DFT results

Formula  Case  Method  Remark  Ionization energy shift with respect to the bare film (referenced to the bulk band edge, average of both faces) [eV]
free-standing (-101) slab of monoclinic (P21/c) ZrO2 with 8 cation layers  NH3 adsorbed on both faces, 1 per 35 Å² on each  one-shot HSE06 on r²SCAN+rVV10 orbitals and geometries  not checked against measurements; sensitive to the arrangement of H  -1.06
unsupported (011) nanosheet comprising 4 cationic layers of orthorhombic Pca21-Hf0.5Zr0.5O2  polar along c, Hf and Zr ordered in alternate layers, positive face with 3 adsorbed H2O minus 1 H⁺, negative face with 3 adsorbed H2O plus 1 H⁺, all per 37 Å²  one-shot HSE06 on r²SCAN+rVV10 orbitals and geometries  not checked against measurements; sensitive to the arrangement of H  -0.06
free-standing (-111) slab of monoclinic (P21/c) HfO2 with 5 cation layers  HCl adsorbed on both faces, 1 per 44 Å² on each  one-shot HSE06 on r²SCAN+rVV10 orbitals and geometries  not checked against measurements; sensitive to the arrangement of H  0.11